Computed values

Crystal & Space group & Case & Theory & Remark & Result \\
\hline
Al3InPAs2Sb & Amm2 & - & r2SCAN & - & density ρ 5.134 g/cm^3; average nearest-neighbor distance 2.613 Å; unit cell dimension a 3.780 Å; unit-cell edge length b 10.80 Å; unit cell dimension c 7.898 Å; mean interatomic distance between indium and its 6 nearest neighbouring atoms 2.824 Å \\
hafnium diboride & Cmmm & - & revTPSS & - & N(E) within ~0.4 eV of E$_{F}$ 0.092 states/eV per atom \\
Hg1 Se1 Te1 Zn1 (11$\bar{2}$0) surface & P3m1 & 4.3 Å thick & r2SCAN & - & calculated minimum direct band gap 2.275 eV \\
Au1 Pt1 (110) surface & P4/mmm & 5.9 Å thick & PBEsol & - & average nearest-neighbor distance 2.776 Å; vertical distance between the film's topmost and bottommost nuclei 4.125 Å; smallest interatomic separation 2.724 Å \\
Cd1 Mg1 O2 & P4/mmm & - & HSE06@PBE & - & calculated bandgap energy 1.7 eV \\
In1 Te5 Tl1 & I$\bar{4}$ & - & MACE-MPA-0 (machine-learned potential) & - & cell volume per atom 36 A^3/atom \\
K1 S2 Sb1 & C2/c & - & r2SCAN & - & total (electronic + ionic) dielectric constant 16 \\
Ge7 Si5 Sn2 & Imm2 & neutral Ge$_{Sn}$ defect, 28 atoms per supercell & HSE06 & - & calculated width of the largest electronic gap close to E$_{F}$ 0.696 eV; calculated energy gap between occupied and unoccupied states 0.696 eV \\
S1 Se1 Sn1 & Cm & - & PBE+D3(BJ) & - & average interlayer distance d 5.924 Å \\
Co2NiAl3 & P-3m1 & - & PBE & - & unit cell dimension a 4.060 Å; unit cell dimension c 4.972 Å \\
Cd3 S2 Se1 & Imm2 & As$_{S}$ defect, sublattice concentration 1/10 & r2SCAN & - & unit cell dimension a 4.243 Å; unit-cell edge length b 12.63 Å; unit cell dimension c 5.971 Å; average distance from the dopant site to its 4 nearest neighbors 2.589 Å; per-atom volume change ΔV/V$_{0}$ 0.689 % \\
PtAgCuZn & - & (110) film, about 9 Å thick (on the ordered crystal's own axes) & PBEsol & - & workfunction 4.9 eV \\
Hf2ZrCN2 & I4/mmm & (001) surface, 13.9 Å film & PBE+rVV10L & doubtful: it includes the strain energy of another functional's geometry & specific surface energy 1.6 J m⁻² \\
S2 Se4 W3 & - & 2D sheet & PBEsol & - & conduction band minimum below the vacuum level 3.6 eV \\
Cd3 Mg1 S4 Se2 Zn2 & P3m1 & neutral Zn$_{Se}$ defect (next to 1 Mg and 3 Zn), 36 atoms per supercell & LDA & doubtful & total spin moment m$_{s}$ of the cell 0.443 μ_B; maximum atom-resolved spin moment 0.051 μ_B \\
Al1 As3 Ga2 & Cm & - & MACE-MPA-0 (machine-learned potential) & - & formation energy from the elements -0.4 eV atom⁻¹ \\
millerite (NiS) & R3m & (11-20) surface, 4.7 Å film & SevenNet-l3i5 (machine-learned potential) & - & specific surface energy 0.5 J m⁻² \\
GeSi4 & Cm & P substituting for Si (site 1 of 8), 1 in 24 & PBE & - & energy of substitution 0.4 eV \\
C6 Mo1 Si2 Ti3 & C2 & neutral V$_{C}$ defect (site 1 of 3), relative to the pure elements, supercell of 36 atoms & PBEsol & - & E$_{f}$ 1.0 eV \\
Au8 Ge1 Pb3 & P$\bar{4}$m2 & - & r2SCAN & doubtful: the k-mesh, or the interpolation on it, may be too coarse & average nearest-neighbor distance 2.948 Å; unit cell dimension a 5.652 Å; unit cell dimension c 7.950 Å \\
hexagonal zinc sulfide (10$\bar{1}$0) surface & - & 13.1 Å thick & PBE+D3 & doubtful: it includes the strain energy of another functional's geometry & specific surface energy 0.6 J m⁻² \\
LiAg3 & Fmmm & - & LDA & - & cell volume per atom 15 A^3/atom \\
Nb1 Te6 V2 & C2/m & - & revPBE & - & calculated bandgap energy 0.0 eV \\
Cd1 Cu3 O4 & P3m1 & neutral V$_{Cu}$ defect (site 3 of 3), relative to the pure elements, supercell of 32 atoms & MACE-MPA-0 (machine-learned potential) & - & E$_{f}$ 1.5 eV \\